Computed values

Q: What does hybrid DFT (HSE06) give for LaYCu2O4 (space group P-3m1)?
A: The calculated smallest direct gap is 4.027 eV, the shear modulus (Hill average) is 32.00 GPa, the Young's modulus (Hill average) is 87.93 GPa, the elastic constant C11 is 173.7 GPa, the elastic constant C12 is 70.47 GPa and the elastic constant C13 is 82.60 GPa.

Task: estimate the PET-OMat-S (machine-learned potential) result for TiTa2Mo (space group Fm-3m) (remark: without LO-TO splitting).
Answer: highest zone-center phonon 223 cm⁻¹

Q: What does SOGGA give for MnRhTe (space group F-43m)?
A: The formation energy is -0.17 eV per atom.

Task: estimate the DFT (r2SCAN) result for MnRhPd6 (space group P4/mmm) (remark: doubtful).
Answer: bulk modulus 179 GPa